Simulation summary

* F1 Fe1 O3 Ti1 [#4]: r2SCAN+U formation energy from the elements -2.69 eV/atom